- aqueous [As(C2O4)(OH)4]⁻/[As(C2O4)(OH)2]⁻ redox couple (reduction consumes 2 H⁺ and 2 e⁻ and releases 2 H2O), ligand, in any protonation state: oxalate: DLPNO-CCSD(T)/CBS//B3LYP-D4 plus ωB97M-V/SMD solvation with no outer waters (remark: the same calculation in ωB97M-V/SMD missed its lab check; the method's mean absolute error on like measurements is 0.29 V) E⁰ vs. standard hydrogen electrode 0.70 V
- clean AlN(10-10), surface N atom (bonded to 4 Al, and to W of the adsorbate; 0.8 Å below the adsorbate-free surface's top heavy atom) beside reacted W(NtBu)2(NMe2)2 (split into C10H24N3W (on Al and N) and C2H6N (on Al)), coverage = 0.59/nm2: HSE06 ΔSCF on r2SCAN+rVV10 geometries (remark: its lab check passed, but had no case like this; other products may be lower) BE(N 1s) relative to E_vac of the surface prior to adsorption (single-line experimental calibration) 401.50 eV, ΔE_B(N 1s) relative to the substrate line 0.37 eV
- (0001)-oriented wurtzite-type ZnO between Co(0001) electrodes at zero bias, 8 cation planes thick, hcp Co strained to fit the film, abrupt single-domain model: r2SCAN+rVV10 (remark: not checked against measurements; an electrode reconstructed; carriers spilled into the film in r2SCAN+rVV10, so barriers and fields reflect a pinned band edge, not the interface) mid-film out-of-plane polarization as a fraction of the bulk value 103 %
- MoO2Cl2 adsorbed on Mo(110) precovered with 7.1 CO per nm², 1.12 nm² cell: rev-vdW-DF2 (remark: it may split as it lands) shortest adsorbate-surface Mo-Mo bond length 2.31 angstrom, shortest interfacial Cl–Mo bond, adsorbate Cl to surface Mo 2.53 angstrom, shortest interfacial O–Mo bond, adsorbate O to surface Mo 2.06 angstrom, longest molybdenum-chlorine bond length in the adsorbate 2.60 angstrom, longest molybdenum-oxygen bond length in the adsorbate 2.12 angstrom
- the second transition state in the aqueous cleavage of the Ge-Ge bond of Ge(GeH3)(OH)2-GeH3 (a cluster model of germanium) by HF2⁻, no further explicit waters, etchant at 1 mol/L, associative path; at this point: Ge-Ge breaks: ωB97M-V/SMD//B3LYP-D4 (remark: the vibrations don't confirm a saddle) WBI of the Ge–Ge bond to the leaving group 0.05, partial charge on the central Ge from IAO population analysis 1.39 e, IAO charge on the leaving Ge -0.40 e
- hydroxylated wurtzite ZnO(0001), with 5.6 bridging OH per nm², ordered monolayer of the aminosilane C16H37NSi (O-H* + R-SiMe2(NMe2) → O-SiMe2R* + HNMe2, R = dodecyl), 2.77 molecules per square nanometre, with 1 in the computational cell: rev-vdW-DF2 (remark: this kind of calculation missed its lab check; the polar slab has an unscreened field) film thickness from the topmost atom of the uncoated substrate to the topmost atom of the monolayer, ignoring hydrogen 10.9 angstrom
- Cl on O's site in amorphous Ga-Zn oxide (Ga:Zn = 5:1), at an O site originally bonded to Ga at 1.90 Å, Ga at 1.92 Å, Zn at 2.01 Å, Zn at 2.12 Å: HSE06 (relaxed in HSE06) (remark: a learned potential made the glass; not checked against measurements; one site in one model) Fermi level, counted upwards from the conduction band minimum, at which the ion takes two electrons and parts into a neutral O vacancy and a distant ion (charge +1) -0.28 eV
- amorphous Si2N2O, reaction Si-N + CH3OH → Si-OCH3 + H-N of one molecule with one Si-N bond, at one 1.75 Å bond picked as typical, with the attacked Si bonded to 1 O and 3 N, and the leaving N to 3 Si at angles of 87° and 134° to the bond: r2SCAN+rVV10 (remark: not checked against measurements; a learned potential made the glass; other bonds change too) reactant complex energy with respect to the isolated molecule and the empty glass -0.70 eV
- Mo in place of W at the WSi2(110) (tetragonal) / TiN(111) (Ti-terminated) coincidence interface, on the most loosely packed W site, 0.71 nm²/solute, 4:9 matched surface cells, rotated 0.2°, TiN strained by 1.2%/0.4%: r2SCAN (remark: not checked against measurements; an idealized interface, with no sites tried inside the TiN) E_seg vs. substitutional solute in bulk WSi2 (E_seg < 0: segregation favored) -0.07 eV
- wurtzite GaN, Sc atom occupying a Ga lattice site adjacent to an interstitial Be atom, defect charge +2, Cs point symmetry: RPBE at r2SCAN's lattice mean Be–N distance (defect Be to 3 N neighbours) 1.668 angstrom
- F-43m AlAs containing 6.8×10²⁰ cm⁻³ of Ge_Al defects (3.12% of Al sites), without spin-orbit coupling, periodic arrangement of neutral dopant atoms, undoped bulk r2SCAN cell dimensions: LAK on r2SCAN geometries (remark: not checked against measurements) calculated mean height above the valence band edge of the majority-spin impurity band in the forbidden gap 1.85 eV, calculated bottom of the majority-spin impurity band in the band gap, measured from the valence band maximum 1.53 eV, calculated in-gap impurity band (IB) upper edge for majority spin (VBM = 0) 1.94 eV, majority-spin in-gap impurity band (IB) filling factor 98 %, Ge site-projected character of the majority-spin impurity band (IB) within the bandgap 30 %, projection of the spin-up (majority) in-gap impurity band onto the atoms adjacent to Ge 44 %
- 3C-SiC, Ag atom occupying a Si lattice site, 3C polytype, charge -1, spin 1, about C3v symmetry, nucleus: Si with 4 C at 1.82 to 1.89 Å, 1.82 Å from the atom with the most spin, mean of 3 alike: r2SCAN on HSE06 geometries Voronoi atomic spin population ρ 0.000 electrons
- Si-rich a-SiN:H with 13 at.% H (Si52N56H16 model), one Ar atom, at one cell's bottleneck, in a ring of 6 Si and 4 N atoms, centred 1.04 Å from the nearest atom of the undisturbed glass, closest contact Ar to Si 2.35 Å, at the transition state: r2SCAN+rVV10 (remark: the glass is a bond-switching model; bonds of the glass change) harmonic vibrational frequency of the guest's highest mode with the glass atoms frozen 340 cm⁻¹, 2nd highest harmonic frequency of the guest (host atoms fixed) 210 cm⁻¹
- zinc-blende SiGe, B atom occupying a Si lattice site adjacent to a vacant Si site, chemically ordered alloy, total spin moment of 1 μ_B in the -2 charge state and 0 μ_B in the -3 charge state: HISS (remark: the spin is unsure; the same atoms are lower as another defect; the pair isn't bound at some charges; this method missed its lab check) ε(2-/3-) − E_v 1.34 eV, E_c − ε(2-/3-) 0.01 eV
- SiGe:Cd (F-43m, [Cd] = 1.5×10²¹ cm⁻³, 6.25% of the Ge sublattice), ordered alloy phase, periodic dopants in the neutral charge state, undoped r2SCAN lattice vectors, spin-orbit effects omitted: r2SCAN (remark: not checked against measurements) ΔE_VBM (doped minus undoped, host cores aligned) 0.503 eV, Bloch character retained by the valence band edge 73 %, projection of the VBM state onto Cd 12 %, shift of the conduction band minimum on doping, referenced to the host atomic cores 0.172 eV, spectral weight P_Km(k) of the conduction band edge state 95 %, cadmium character of the conduction band edge 2.7 %
- cubic Y2O3, Fe atom occupying an Y lattice site, charge -1, spin 2, on the Y site with 6 O at a mean 2.28 Å, about Ci symmetry, nucleus: O with 3 Y at 2.22 to 2.28 Å and 1 Fe at 2.30 Å, 2.3 Å from the atom with the most spin, mean of 4 alike: HSE06 ¹⁷O principal hyperfine coupling constant (smallest in magnitude) -4.85 MHz, intermediate-magnitude principal value of the ¹⁷O hyperfine tensor -5.55 MHz, largest-magnitude principal value of the ¹⁷O hyperfine tensor -9.43 MHz, core-polarization contribution to the ¹⁷O isotropic hyperfine coupling constant 0.91 MHz